Calculated properties

Within optB88-vdW//rev-vdW-DF2, Ti(N(CH3)2)3Cp adsorbed on Si-terminated TiSi(210) (axes b < c < a) (remark: the same calculation in rev-vdW-DF2 missed its lab check) is found to have an E_form vs. Ti(N(CH3)2)3Cp(g) of -1.34 eV and a reaction energy to form it from solid titanium and gaseous CH4, NH3 and H2 of 7.71 eV.
Within HSE06-D3(BJ)//r2SCAN+rVV10, the reaction Ti(hfac)* + 3 F* → Ti vacancy + TiF3(hfac)(g) at a top Ti atom (originally bonded to 4 O and 2 F) on fluorinated anatase TiO2(101), with 10.3 F per nm² (1.16 nm² cell) (remark: not checked against measurements) is found to have a desorption energy (E_des) of the etch product of 3.54 eV.
one Ca atom on free-standing monolayer 1H-MoS2 with O in place of one S of the upper face (where it lands from below) was studied in r2SCAN+rVV10 (remark: this method missed its lab check), where its vertical displacement from the sheet midplane, upward positive equals -3.37 angstrom.
polar orthorhombic (Pca21) Hf0.5Zr0.5O2 with N on 1.56% of the anion sites and F on 1.56% of the anion sites (stress-free, one quasi-random Hf16Zr16O62NF cell) was studied in HSE06 (remark: not checked against measurements), where its K_VRH equals 216 GPa and its G_VRH equals 113 GPa.
One impact of a neutral 5 eV H atom on bare Si(100), with buckled dimers (p(2×2)) (incident along the normal, aimed at a point 0.1 Å from the highest Si atom, on a line that passes 0.10 Å from Si at the top and 1.82 Å from Si 1.4 Å below the top, slab at 0 K, depths below the host's highest atom, negative above it) was studied in r2SCAN molecular dynamics (remark: one trajectory, not a mean), where its ΔPE at 0.3 fs equals -0.13 eV, its ΔPE at 2.3 fs equals -0.57 eV, its ΔPE at 4.1 fs equals -2.31 eV, its ΔPE at 5.8 fs equals -1.43 eV, its ΔPE at 6.9 fs equals 4.74 eV and its ΔPE at 8.7 fs equals -2.73 eV.
Within r2SCAN on r2SCAN+rVV10 geometries, a surface O atom (bonded to H and Si, and to In of the adsorbate; donating an H bond to O; 0.2 Å below the adsorbate-free surface's top heavy atom) beside intact adsorbed InMe3 on (101) face of alpha-cristobalite SiO2 carrying 4.9 hydroxyls per square nanometre as single silanols (coverage 0.61 per nm²) is found to have an atoms-in-molecules (AIM) charge on O in the ground state of -1.48 e and a Bader charge on core-ionised O, counting the hole's positive charge of -0.89 e.
Hf(NEtMe)4 adsorbed on bare Ru(0001) (coverage 0.63 per nm², intact) was studied in vdW-DF2 (remark: the same calculation in r2SCAN+rVV10 missed its lab check), where its adsorption energy, negative when adsorption is favourable equals -1.63 eV.
A Ga atom (bonded to 4 O; to 5 O without the defect; 2.46 Å from the defect) at an O vacancy holding one H (charge +1; as H on metal; the missing O was bonded to 3 Ga and 1 Zn; nearest metals Ga at 2.1 Å, Zn at 2.2 Å, Ga at 2.4 Å, Ga at 2.5 Å and Ga at 3.1 Å) in low-density a-InGaZnO4 model with ρ = 5.53 g·cm⁻³ was studied in LAK on r2SCAN geometries (remark: such values missed their lab check; a learned potential made the glass; the structure isn't a minimum in HSE06), where its ⁷¹Ga quadrupolar coupling constant C_Q equals 12.3 MHz.
An ordered monolayer of the phosphonic acid C12H27O3P (R-PO(OH)2 → RPO3H* + ½ H2, R = dodecyl) on pristine Rh(111) (3.22 molecules per nm², 1 per cell) was studied in optB88-vdW on rev-vdW-DF2 geometries (remark: not checked against measurements; noisy by about 0.05 eV), where its bare-surface work function Φ0 equals 5.47 eV.
Within r2SCAN+rVV10, HfCl4 adsorbed on chlorinated monoclinic HfO2(-111), with 2.3 terminal Cl and 6.9 bridging Cl per nm² (1.31 nm² cell) (remark: includes the strain of a crowded layer) is found to have a Δμ per cell on adsorption (positive for positive end outward) of -0.53 e Å, a shift in the adsorption energy due to zero-point vibrations of 0.01 eV and a ΔS_ads^harm at 250 °C, 1 bar of -161 J/(mol K).
Within r2SCAN+rVV10, (In, Mo) co-doped rutile TiO2 with 2 In and 1 Mo on Ti sites in 8 formula units (lowest arrangement found, stress-free, space group Imm2, the ideal rutile cell's axes a ≤ b) (remark: this method missed its lab check; the cell is polar, so this may be a frozen ferroelectric's response; undoped rutile TiO2 comes out much too soft) is found to have an a-axis soft-mode frequency of 84 cm⁻¹, a wavenumber of the soft transverse optical phonon polarised along b of 84 cm⁻¹, a soft-mode frequency along the c axis of 78 cm⁻¹, a fraction of the a-axis ionic permittivity due to the soft mode of 0.38, a b-axis soft-mode contribution normalized to the b-axis ionic dielectric constant of 0.38 and a fraction of the c-axis ionic permittivity due to the soft mode of 0.25.
An O atom (bonded to 3 In and 1 Zn at 2.03 to 2.38 Å) in amorphous indium zinc oxide with an atomic In:Zn ratio of 1:1 (defect-free, quenched sample 3) was studied in HSE06 on r2SCAN geometries (remark: such values missed their lab check; a learned potential made the glass), where its ¹⁷O C_Q equals 2.40 MHz.
Within r²SCAN, NaCl-type AlN with 4.17% Ca and 4.17% Zr substitution on the cation sublattice (stress-free, one quasi-random Al44Ca2Zr2N48 cell) (remark: not checked against measurements) is found to have an a-axis length of 4.113 angstrom.
An inhibitor layer of 1-hexene (bound by BuCHCH2 → C6H11* + ½ H2) on bare W(110) surface (1.48 nm² cell) was studied in optB88-vdW//r2SCAN+rVV10 (remark: r2SCAN+rVV10 missed its lab check on layers' densities and losses), where its number of molecules per unit area at saturation (until sites run out or further molecules gain over 1.9 eV less than the first) equals 4.0 molecules per nm².
the gas-phase dissociative electron attachment e⁻ + Fe(OH)2 → Fe(OH)⁻ + OH was studied in CCSD(T)//ωB97X-D3(BJ) (remark: not checked against measurements), where its 0 K thermochemical threshold energy equals 3.43 eV.
gaseous CH2I2⁺ (doublet, rearranged, cation of: diiodomethane) was studied in ωB97X-D3(BJ), where its shortest d(C–H) equals 1.084 angstrom and its shortest d(C–I) equals 2.104 angstrom.